We ran harmonic transition-state theory on optB88-vdW//rev-vdW-DF2 on Ta(NH3)F3(ads) → Ta(NH2)F3(ads) + H(ads) on ε-TaN(10-11) (N termination) (remark: the same calculation in rev-vdW-DF2 missed its lab check on barriers) and found that its log10 of the forward rate constant in s⁻¹ at 200 °C is 6.4, its log10 of the forward rate constant in s⁻¹ at 300 °C is 7.5, its log10 of the forward rate constant in s⁻¹ at 400 °C is 8.3 and its lg(k_rev/s⁻¹) at 300 °C, site-normalised, unit coverages is -7.2.
We ran harmonic transition-state theory on r2SCAN+rVV10//rev-vdW-DF2 on the reaction AlH3Cl* + RhCl2* → AlH2Cl* + RhHCl2* on the Al/Rh-terminated RhAl(110) surface (remark: the same calculation in rev-vdW-DF2 missed its lab check on barriers; only an estimate, as no saddle converged; further bonds break past the saddle) and found that its log₁₀(k1/s⁻¹), forward step, per site with θ = 1 for each adsorbed reactant, T = 200 °C is 5.2, its log₁₀(k1/s⁻¹), forward step, per site with θ = 1 for each adsorbed reactant, T = 300 °C is 6.5, its log₁₀(k1/s⁻¹), forward step, per site with θ = 1 for each adsorbed reactant, T = 400 °C is 7.5 and its lg(k_rev/s⁻¹) at 300 °C, site-normalised, unit coverages is 3.0.
When the reaction Ru(EtCp)(dmpd)* → Ru(dmpd)* + (EtCp)* on Ru(0001) precovered with 0.6 (EtCp) per nm² (1.59 nm² cell, dmpd: 2,4-dimethylpentadienyl) is calculated with harmonic transition-state theory on RPBE//rev-vdW-DF2 (remark: DFT didn't follow the whole path; the saddle is mainly another motion than the bond's breaking; may be too fast, as any rise to the separated fragments isn't counted; the reactant is unbound in this method, so this means little), the log10 of the forward rate constant in s⁻¹ at 200 °C is -3.1, the log10 of the forward rate constant in s⁻¹ at 300 °C is -0.3 and the log10 of the forward rate constant in s⁻¹ at 400 °C is 1.7.
We ran harmonic transition-state theory on RPBE//rev-vdW-DF2 on the elementary step Al(Me-amd)Cl2* → AlCl2* + Me-amd* on the Al/Sc-terminated Al3Sc (111) facet (Me-amd: N,N'-dimethylacetamidinate) (remark: a pose with a barely broken bond is lower) and found that its log10 of the forward rate constant in s⁻¹ at 200 °C is 7.4, its log10 of the forward rate constant in s⁻¹ at 300 °C is 8.2 and its log10 of the forward rate constant in s⁻¹ at 400 °C is 8.8.
When the reaction B2* → 2 B* on Al-terminated Al3Ta(110) is calculated with harmonic transition-state theory on r2SCAN+rVV10//rev-vdW-DF2 (remark: the same calculation in rev-vdW-DF2 missed its lab check on barriers), the log10 of the forward rate constant in s⁻¹ at 200 °C is -11.4, the log10 of the forward rate constant in s⁻¹ at 300 °C is -7.1, the log10 of the forward rate constant in s⁻¹ at 400 °C is -4.0 and the lg(k_rev/s⁻¹) at 300 °C, site-normalised, unit coverages is 8.1.
When the fragmentation of adsorbed SiHN(CH3)2 into N(CH3)2 and SiH adspecies on Si-terminated TaSi2(10-12) is calculated with harmonic transition-state theory on RPBE//rev-vdW-DF2, the log10 of the forward rate constant in s⁻¹ at 200 °C is 10.8, the log10 of the forward rate constant in s⁻¹ at 300 °C is 11.2, the log10 of the forward rate constant in s⁻¹ at 400 °C is 11.5 and the lg(k_rev/s⁻¹) at 300 °C, site-normalised, unit coverages is 9.0.
When the reaction Al(N(CH3)2)(acac)* → Al(N(CH3)2)* + acac* on Al/Ir-terminated IrAl(110) (acac: acetylacetonate) is calculated with harmonic transition-state theory on RPBE//rev-vdW-DF2 (remark: the saddle has no imaginary mode on a rigid slab; the surface itself rearranges; a much lower path may exist; DFT didn't follow the whole path), the log10 of the forward rate constant in s⁻¹ at 200 °C is -11.2, the log10 of the forward rate constant in s⁻¹ at 300 °C is -7.2, the log10 of the forward rate constant in s⁻¹ at 400 °C is -4.4 and the lg(k_rev/s⁻¹) at 300 °C, site-normalised, unit coverages is 4.2.
We ran harmonic transition-state theory on optB88-vdW//rev-vdW-DF2 on the reaction SiCl3CH3* → SiCl2CH3* + Cl* on Ni(111) (remark: the same calculation in rev-vdW-DF2 missed its lab check on barriers) and found that its log10 of the forward rate constant in s⁻¹ at 200 °C is 7.4, its log10 of the forward rate constant in s⁻¹ at 300 °C is 8.2, its log10 of the forward rate constant in s⁻¹ at 400 °C is 8.8, its lg(k_rev/s⁻¹) at 300 °C, site-normalised, unit coverages is -2.5 and its log10 of the reaction probability per incident gas molecule at 300 °C is -2.8.
We ran harmonic transition-state theory on RPBE//rev-vdW-DF2 on the reaction AlH(dmap)* → AlH* + dmap* on Al-terminated θ-CuAl2(001) (dmap: 1-dimethylamino-2-propoxide) (remark: DFT didn't follow the whole path) and found that its log10 of the forward rate constant in s⁻¹ at 200 °C is -1.6, its log10 of the forward rate constant in s⁻¹ at 300 °C is 0.9, its log10 of the forward rate constant in s⁻¹ at 400 °C is 2.6 and its lg(k_rev/s⁻¹) at 300 °C, site-normalised, unit coverages is 3.4.
We ran harmonic transition-state theory on r2SCAN+rVV10//rev-vdW-DF2 on the reaction TiCpCl3* → TiCl3* + (Cp)* on Al-terminated Al3Ti(110) (remark: the same calculation in rev-vdW-DF2 missed its lab check on barriers; may include the slab's own magnetism; only an estimate, as no saddle converged) and found that its log10 of the forward rate constant in s⁻¹ at 200 °C is 4.3, its log10 of the forward rate constant in s⁻¹ at 300 °C is 5.6, its log10 of the forward rate constant in s⁻¹ at 400 °C is 6.6, its lg(k_rev/s⁻¹) at 300 °C, site-normalised, unit coverages is 3.2 and its log10 of the reaction probability per incident gas molecule at 300 °C is -1.8.
When the reaction Hacac* → acac* + H* on Al-terminated RuAl(100) (Hacac: acetylacetone (enol), acac: acetylacetonate) is calculated with harmonic transition-state theory on rev-vdW-DF2 (remark: this method missed its lab check on barriers), the log10 of the forward rate constant in s⁻¹ at 200 °C is 2.1, the log10 of the forward rate constant in s⁻¹ at 300 °C is 4.0, the log10 of the forward rate constant in s⁻¹ at 400 °C is 5.4, the lg(k_rev/s⁻¹) at 300 °C, site-normalised, unit coverages is 2.0 and the log10 of the reaction probability per incident gas molecule at 300 °C is 0.0.
When the reaction HfCp(NH)* → HfCpN* + H* on Hf/N-terminated HfN(100) is calculated with harmonic transition-state theory on r2SCAN+rVV10//rev-vdW-DF2 (remark: the same calculation in rev-vdW-DF2 missed its lab check on barriers; the program warned about an electronic state; the barrier may be too low, as DFT didn't follow the whole path), the log10 of the forward rate constant in s⁻¹ at 200 °C is 2.7, the log10 of the forward rate constant in s⁻¹ at 300 °C is 4.4, the log10 of the forward rate constant in s⁻¹ at 400 °C is 5.6 and the lg(k_rev/s⁻¹) at 300 °C, site-normalised, unit coverages is 6.6.
We ran harmonic transition-state theory on r2SCAN+rVV10//rev-vdW-DF2 on the reaction cyclo[CCH(O)CH2CH2CCHCH2CH]* → cyclo[CCH(O)CH2CH2CCHCHCH]* + H* on Rh(211) (remark: the same calculation in rev-vdW-DF2 missed its lab check on barriers; the slab's lower magnetic state isn't used) and found that its log10 of the forward rate constant in s⁻¹ at 200 °C is 9.2, its log10 of the forward rate constant in s⁻¹ at 300 °C is 9.8, its log10 of the forward rate constant in s⁻¹ at 400 °C is 10.3 and its lg(k_rev/s⁻¹) at 300 °C, site-normalised, unit coverages is 2.0.
We ran harmonic transition-state theory on r2SCAN+rVV10//rev-vdW-DF2 on the surface reaction MoO2(NH)Cl(ads) → MoO2Cl(ads) + NH(ads) on Mo/N-terminated β-Mo2N(001) (remark: the same calculation in rev-vdW-DF2 missed its lab check on barriers; the program warned about an electronic state) and found that its log10 of the forward rate constant in s⁻¹ at 200 °C is 1.1, its log10 of the forward rate constant in s⁻¹ at 300 °C is 3.2 and its log10 of the forward rate constant in s⁻¹ at 400 °C is 4.7.
We ran harmonic transition-state theory on optB88-vdW//rev-vdW-DF2 on CO2* → CO* + O* on Mo(111) (remark: the same calculation in rev-vdW-DF2 missed its lab check on barriers) and found that its log10 of the forward rate constant in s⁻¹ at 200 °C is 6.5, its log10 of the forward rate constant in s⁻¹ at 300 °C is 7.7, its log10 of the forward rate constant in s⁻¹ at 400 °C is 8.5, its lg(k_rev/s⁻¹) at 300 °C, site-normalised, unit coverages is 2.4 and its log10 of the reaction probability per incident gas molecule at 300 °C is 0.0.
We ran harmonic transition-state theory on rev-vdW-DF2 on formation of cyclo[C(CCH2)CCHCHCH]* and H* from cyclo[C(CCH3)CCHCHCH]* on the NiAl(110) facet with Al/Ni termination (remark: this method missed its lab check on barriers) and found that its log10 of the forward rate constant in s⁻¹ at 200 °C is 7.5, its log10 of the forward rate constant in s⁻¹ at 300 °C is 8.4, its log10 of the forward rate constant in s⁻¹ at 400 °C is 9.1 and its lg(k_rev/s⁻¹) at 300 °C, site-normalised, unit coverages is 7.9.
When Al(C2H5)I2(ads) → Al(C2H5)I(ads) + I(ads) on Al-terminated γ-TiAl(110) is calculated with harmonic transition-state theory on optB88-vdW//rev-vdW-DF2 (remark: the same calculation in rev-vdW-DF2 missed its lab check on barriers), the log10 of the forward rate constant in s⁻¹ at 200 °C is 11.9, the log10 of the forward rate constant in s⁻¹ at 300 °C is 11.9, the log10 of the forward rate constant in s⁻¹ at 400 °C is 12.0, the lg(k_rev/s⁻¹) at 300 °C, site-normalised, unit coverages is 11.6 and the log10 of the reaction probability per incident gas molecule at 300 °C is 0.0.
We ran harmonic transition-state theory on optB88-vdW//rev-vdW-DF2 on the reaction SiI3CH2CHCH2* → CH2CHCH2* + SiI3* on Si-terminated CoSi2(111) (remark: the same calculation in rev-vdW-DF2 missed its lab check on barriers) and found that its log10 of the forward rate constant in s⁻¹ at 200 °C is 2.0, its log10 of the forward rate constant in s⁻¹ at 300 °C is 4.1, its log10 of the forward rate constant in s⁻¹ at 400 °C is 5.6, its lg(k_rev/s⁻¹) at 300 °C, site-normalised, unit coverages is -3.6 and its log10 of the reaction probability per incident gas molecule at 300 °C is -8.3.
We ran harmonic transition-state theory on rev-vdW-DF2 on CCHCH2CCCHCHC* → CHCHCCCH2CHC* + C* on Ir(111) (remark: this method missed its lab check on barriers) and found that its log10 of the forward rate constant in s⁻¹ at 200 °C is -5.1, its log10 of the forward rate constant in s⁻¹ at 300 °C is -1.9, its log10 of the forward rate constant in s⁻¹ at 400 °C is 0.3 and its lg(k_rev/s⁻¹) at 300 °C, site-normalised, unit coverages is 0.5.
When the splitting of surface-bound SiBrCl3 into surface-bound SiCl3 and one bromine adatom on the silicon/titanium-terminated (131) face of C54 TiSi2 (a-axis shortest, c-axis longest) is calculated with harmonic transition-state theory on rev-vdW-DF2 (remark: this method missed its lab check on barriers; no saddle was found on the path), the log10 of the forward rate constant in s⁻¹ at 200 °C is 12.8, the log10 of the forward rate constant in s⁻¹ at 300 °C is 12.9, the log10 of the forward rate constant in s⁻¹ at 400 °C is 13.0, the lg(k_rev/s⁻¹) at 300 °C, site-normalised, unit coverages is -9.2 and the log10 of the reaction probability per incident gas molecule at 300 °C is 0.0.
We ran harmonic transition-state theory on r2SCAN+rVV10//rev-vdW-DF2 on C2(ads) → 2 C(ads) on CoAl(110) (Al/Co termination) (remark: the same calculation in rev-vdW-DF2 missed its lab check on barriers; the program warned about an electronic state; the saddle has no imaginary mode on a rigid slab; the surface itself rearranges; the slab's lower magnetic state isn't used) and found that its log10 of the forward rate constant in s⁻¹ at 200 °C is 0.7, its log10 of the forward rate constant in s⁻¹ at 300 °C is 2.9 and its log10 of the forward rate constant in s⁻¹ at 400 °C is 4.3.
When the elementary step *SiCl3N(C(CH3)(NCH(CH3)2))(CH(CH3)2) → *SiCl2N(C(CH3)(NCH(CH3)2))(CH(CH3)2) + *Cl on the Ni/Si termination of NiSi(111) is calculated with harmonic transition-state theory on RPBE//rev-vdW-DF2 (remark: a lower, chelated state may have been missed; the reactant is unbound in this method, so this means little), the log10 of the forward rate constant in s⁻¹ at 200 °C is 2.2, the log10 of the forward rate constant in s⁻¹ at 300 °C is 4.0 and the log10 of the forward rate constant in s⁻¹ at 400 °C is 5.2.
We ran harmonic transition-state theory on optB88-vdW//rev-vdW-DF2 on cleavage of hydrogen from surface-bound CH2, with CH and H both staying adsorbed, on Mo3Si(110) terminated by silicon (remark: the same calculation in rev-vdW-DF2 missed its lab check on barriers) and found that its log10 of the forward rate constant in s⁻¹ at 200 °C is 8.5, its log10 of the forward rate constant in s⁻¹ at 300 °C is 9.3, its log10 of the forward rate constant in s⁻¹ at 400 °C is 9.9 and its lg(k_rev/s⁻¹) at 300 °C, site-normalised, unit coverages is 12.1.
We ran harmonic transition-state theory on RPBE//rev-vdW-DF2 on the reaction Ti(NH)Br* → TiNBr* + H* on N/Ti-terminated TiN(100) (remark: the barrier may be too low, as DFT didn't follow the whole path) and found that its log10 of the forward rate constant in s⁻¹ at 200 °C is 3.1, its log10 of the forward rate constant in s⁻¹ at 300 °C is 4.8, its log10 of the forward rate constant in s⁻¹ at 400 °C is 5.9 and its lg(k_rev/s⁻¹) at 300 °C, site-normalised, unit coverages is 11.5.
When CH3C(O)2N* → CH3C(O)N* + O* on Cu(111) is calculated with harmonic transition-state theory on optB88-vdW//rev-vdW-DF2 (remark: the same calculation in rev-vdW-DF2 missed its lab check on barriers), the log10 of the forward rate constant in s⁻¹ at 200 °C is 12.3, the log10 of the forward rate constant in s⁻¹ at 300 °C is 12.4, the log10 of the forward rate constant in s⁻¹ at 400 °C is 12.5 and the lg(k_rev/s⁻¹) at 300 °C, site-normalised, unit coverages is -0.3.
We ran harmonic transition-state theory on RPBE//rev-vdW-DF2 on dissociation of adsorbed SiCl3CH2CHCH2 into adsorbed SiCl2CH2CHCH2 and an adsorbed Cl atom on Si-terminated MnP-type RhSi(011) (axes b < a < c) (remark: the reactant is unbound in this method, so this means little) and found that its log10 of the forward rate constant in s⁻¹ at 200 °C is 1.1, its log10 of the forward rate constant in s⁻¹ at 300 °C is 3.2 and its log10 of the forward rate constant in s⁻¹ at 400 °C is 4.6.
We ran harmonic transition-state theory on optB88-vdW//rev-vdW-DF2 on surface decomposition of WOF3* to WF3* + O* on the Si termination of tetragonal-phase WSi2(112) (remark: the same calculation in rev-vdW-DF2 missed its lab check on barriers; a much lower path may exist) and found that its log10 of the forward rate constant in s⁻¹ at 200 °C is -1.8, its log10 of the forward rate constant in s⁻¹ at 300 °C is 0.8 and its log10 of the forward rate constant in s⁻¹ at 400 °C is 2.5.